Task: estimate the HSE result for AgCrP<sub>2</sub>Se<sub>6</sub> [C2/c].
Answer: computed least direct gap 1.60 eV

Task: estimate the r²SCAN result for the Ti<sub>2</sub>WGa(001) surface [P4/mmm] (remark: on the Ti side of (001), O next to Ti, H to Ti and W).
Answer: energy of H2O's fragments side by side in r2SCAN -2.68 eV

Q: What does HSE give for Ag2ZnSiTe4 [I-4]?
A: The computed least direct gap is 1.56 eV and the computed band gap with spin-orbit coupling is 1.35 eV.

Q: What does r²SCAN give for the Fe<sub>8</sub>Ga(10-11) surface [R-3]?
A: The work function is 4.30 eV.

Q: What does r²SCAN give for Ca47MoSn16O16 [I4/mmm]?
A: The bulk modulus is 61 GPa.

Q: What does r2SCAN+rVV10 give for Dy3CuSnSe7 (dysprosium copper tin selenide) [P63]?
A: The formation energy is -1.50 eV per atom.

Q: What does r²SCAN give for neutral Va<sub>S</sub> in AgIrS<sub>2</sub> [P2<sub>1</sub>/m]?
A: The change of the net moment by a vacancy is 0.00 μB.

Task: estimate the r²SCAN result for Lu<sub>2</sub>PdO<sub>4</sub> [P2<sub>1</sub>/c].
Answer: formation energy -2.86 eV per atom

Q: What does r2SCAN+rVV10 give for Ba9In4 [I4/m]?
A: The shear modulus is 7 GPa and the Young's modulus is 18 GPa.

Task: estimate the r2SCAN+rVV10 result for NaBa3N [P63/mmc].
Answer: density 3.48 g/cm³, energy above competing phases -24 meV/atom, cohesive energy 2.94 eV/atom and states at Fermi level 0.60 per eV per atom

Task: estimate the r²SCAN result for TaSi [Cmcm] (no spin).
Answer: volume 15.1 Å³ per atom

Q: What does r2SCAN+rVV10 give for Nb<sub>25</sub>S<sub>48</sub> [Cm]?
A: The shear modulus is 38 GPa and the Young's modulus is 93 GPa.

Q: What does r²SCAN give for Ni7MoO16 [P-1]?
A: The formation energy is -0.99 eV per atom.

Task: estimate the BEEF-vdW, on RPBE's structures result for the CrB-type TaB(111) surface.
Answer: adsorption energy of O by BEEF-vdW -1.63 eV

Q: What does r²SCAN give for TiTaN [P-3m1]?
A: The bulk modulus is 243 GPa.

Task: estimate the r²SCAN result for Nb<sub>2</sub>WB<sub>2</sub> [P4/mbm].
Answer: density 10.60 g/cm³, energy above competing phases -6 meV/atom, cohesive energy 7.33 eV/atom and states at Fermi level 0.25 per eV per atom

Task: estimate the r²SCAN result for Ac<sub>6</sub>PuO<sub>12</sub> [R-3].
Answer: bulk modulus 115 GPa

Task: estimate the HSE06 with spin-orbit coupling where it matters, over all directions result for CuTaO<sub>3</sub> [C2/m].
Answer: electron effective mass 4.72 electron masses

Task: estimate the r²SCAN result for CeRu3B2 (cerium ruthenium boride) [P6/mmm].
Answer: bulk modulus 240 GPa

Q: What does r²SCAN give for the Ga<sub>2</sub>GeO<sub>5</sub>(101) surface [P-1]?
A: The surface energy is 1.10 J/m².

Task: estimate the r²SCAN result for ordered Hf<sub>0.5</sub>Zr<sub>1.5</sub>N [P-3m1] (remark: the magnetic order is undecided).
Answer: magnetic moment 0.13 μB per atom

Q: What does r²SCAN give for Cu2BeCl4 [I-42m]?
A: The formation energy is -1.02 eV per atom.

Q: What does r²SCAN give for RbB<sub>3</sub>O<sub>5</sub> [P2<sub>1</sub>2<sub>1</sub>2<sub>1</sub>]?
A: The elongation of the equilibrium shape is 1.18, the flatness of the equilibrium shape is 2.534, the share of the equilibrium shape on its main form of face is 33 %, the mean surface energy of the equilibrium shape is 0.46 J/m², the formation energy of a 5 nm particle is -2.522 eV per atom and the sphericity of the equilibrium shape is 0.77.

Task: estimate the RPBE result for the ordered Hf<sub>0.5</sub>Zr<sub>0.5</sub>C(10-14) surface [R-3m].
Answer: adsorption energy of H by RPBE -0.47 eV

Task: estimate the r2SCAN+rVV10 result for LiRhAl<sub>2</sub> [Fm-3m].
Answer: bulk modulus 132 GPa

Q: What does the study of doping limits (r2SCAN+rVV10, against HSE06's band edges) give for Zn<sub>3</sub>TeS<sub>2</sub> [Cc]?
A: The n-type doping limit below the conduction-band bottom is 0.259 eV and the p-type doping limit above the valence-band top is -0.34 eV.

Task: estimate the a fit to the RPA's screening (on r2SCAN's bands) result for BiZn<sub>16</sub>Al<sub>15</sub>O<sub>16</sub>N<sub>16</sub> [Cm].
Answer: inverse range of the screening 1.37 Å⁻¹

Task: estimate the r²SCAN result for Sc<sub>2</sub>Pt<sub>3</sub>Si<sub>5</sub> [Ibam].
Answer: density 8.36 g/cm³, energy above competing phases 36 meV/atom, cohesive energy 5.72 eV/atom and states at Fermi level 0.25 per eV per atom

Q: What does r2SCAN+rVV10 give for the Pd<sub>2</sub>BiSb(10-10) surface [P-6m2]?
A: The surface energy is 0.94 J/m².

Task: estimate the r2SCAN+rVV10 result for Ag<sub>2</sub>HgSnSe<sub>3</sub>S [Cm].
Answer: bulk modulus 41 GPa

Q: What does r²SCAN give for YPd<sub>7</sub>Au<sub>4</sub> [P-1]?
A: The magnetic moment is 0.00 μB per atom.

Task: estimate the r²SCAN result for the (42-1) surface of Gd2MoO6 [C2/c].
Answer: ionization energy 6.33 eV